Calculated properties

Calculations on rhombohedral Rb₂Cs₂PCl (space group R3̄m, no. 166) with PBE yield a second-order elastic constant C44 of 4.72 GPa, a ν (Hill average) of 0.274, a polycrystalline longitudinal sound velocity of 2.194 km s⁻¹, an isotropic aggregate VS of 1.225 km s⁻¹ and a Debye temperature from elastic constants of 111.4 K.